First-principles data

Mg₁₄CrGa intermetallic [P-6m2], neutral Cr antisite on the Mg site (next to 1 Cr, 1 Ga and 10 Mg), 32 atoms per supercell, pure elements as reference; HSE (remark: doubtful: it includes the strain energy of another functional's geometry); formation energy 0.42 eV
La₂Ni₃Pd₃Au intermetallic [Cm]; r²SCAN (remark: doubtful: the cell and its end members may not have kept one structure); energy of mixing from La2Ni3Pd4 and La2Ni3Au4 in the Fmmm structure -10.68 meV/atom
scheelite-type BaO₄W, substitutional Bi impurity at the W site, sublattice concentration 1/4; GGA-PBEsol; net spin moment of the cell 1 μB; largest spin moment on one atom 0.156 μB
Pt₂CuAl₂ intermetallic [P4/mbm], neutral Cu monovacancy, 30 atoms per supercell, pure elements as reference; OFR2 (remark: doubtful: it includes the strain energy of another functional's geometry); formation energy 0.27 eV
chalcopyrite CuGaSe₂ [I-42d], substitutional Mo impurity at the Ga site, 25% Mo doping; r²SCAN; net spin moment of the cell 1.009 μB; largest spin moment on one atom 0.859 μB
CHf₂Sb [R-3m], substitutional P impurity at the C site, sublattice concentration 1/7; GGA-PBEsol; density of states within about 0.4 eV of the Fermi level 0.551 states/eV per atom
RuIr₇ intermetallic [Fm-3m], neutral Ru antisite on the Ir site (next to 12 Ir), 32-atom supercell, Ir-rich conditions; PET-OMat-S (machine-learned potential); formation energy -0.04 eV
FeGa₃ intermetallic [P4₂/mnm], substitutional Rh impurity at the Ga site (2-fold site), sublattice concentration 1/24; SevenNet-l3i5 (machine-learned potential); substitution energy -0.24 eV
MnNiO₈Se₂ [P-3m1], neutral Se monovacancy, 36-atom supercell; optB88-vdW+U (remark: not the ground state; doubtful); net spin moment of the cell 15 μB; largest spin moment on one atom 3.969 μB
In5AsSb4 [Cm], neutral Sb vacancy (site 1 of 4), 30-atom cell; r²SCAN; mean outward shift of the defect site's first shell of neighbours -0.288 Å; largest shift of a host atom 0.963 Å
sodium yttrium indium iodide Na₂YInI₆ [R3], substitutional Hg impurity at the Na site (site 2 of 2), sublattice concentration 1/6; HSE; theoretical widest gap near the Fermi level 1.916 eV; theoretical gap between filled and empty levels 0.727 eV; net spin moment of the cell 1 μB; largest spin moment on one atom 0.445 μB
niobium iridium palladium silicide Nb₂IrPdSi₂ [Pmc2₁], (010) face, slab thickness = 7.3 Å; r²SCAN; mean distance to the nearest neighbour 2.487 Å; distance between the film's outermost nuclei 5.838 Å; shortest distance between two atoms 2.383 Å
orthorhombic AgGaS₂ (010) surface, slab thickness = 4.0 Å; HISS; electron affinity 3.25 eV
Mg₄GaSn intermetallic [P4/mmm], (101) face, slab thickness = 7.6 Å; HSE (remark: doubtful: it includes the strain energy of another functional's geometry); surface energy 0.59 J/m2
Rh₃Pt intermetallic [I4/mmm], neutral Rh monovacancy (site 2 of 2), 32-atom supercell, Pt-rich conditions; HSE (remark: doubtful: it includes the strain energy of another functional's geometry); formation energy 1.47 eV
Al₆Ga₄P₅Sb₅ [P1], neutral Al monovacancy (site 4 of 6), 40 atoms per supercell, pure elements as reference; r2SCAN+D4 (remark: doubtful: it includes the strain energy of another functional's geometry); formation energy 2.67 eV